{"compound": "monoclinic zirconia", "space_group": "#14", "system": "Y–Cl defect pair (Y_{Zr}–Cl_{O}), charge +1, spin 1/2, on the O site with 3 Zr at a mean 2.09 Å, about C1 symmetry, nucleus: Cl with 2 O at 2.37 to 2.70 Å, 3 Zr at 2.47 to 3.03 Å and 1 Y at 2.74 Å, part of the defect, 2.37 Å from the atom with the most spin", "method": "PBEsol on HSE06 geometries", "remark": "this charge is never the stable one; the isotropic part lacks core polarization; in a test radical the isotropic part was over 25% off the all-electron value", "isotropic hyperfine parameter A_iso of chlorine-35 [MHz]": 51.3, "A_aniso(³⁵Cl) (A∥ = A_iso + 2A_aniso) [MHz]": 31.5}
{"compound": "4H-silicon carbide", "system": "substitutional vanadium on the Si site next to substitutional Cl on the C site, 4H polytype, charge 0, spin 1, on the quasi-cubic site of C and the quasi-cubic site of Si, about Cs symmetry, nucleus: Cl with 2 Si at 2.23 to 2.24 Å and 1 V at 2.35 Å, part of the defect, 2.35 Å from the atom with the most spin", "method": "HSE06", "remark": "the isotropic part lacks core polarization; in a test radical the isotropic part was over 25% off the all-electron value", "isotropic hyperfine parameter A_iso of chlorine-35 [MHz]": -2.86, "A_aniso(³⁵Cl) (A∥ = A_iso + 2A_aniso) [MHz]": -0.99}